First-principles data

orthorhombic PbZr2SnO8 in Cmm2, orthorhombic was studied in SevenNet-0+D3(BJ) (machine-learned potential), where its cell volume per atom equals 13.2 Å³ per atom.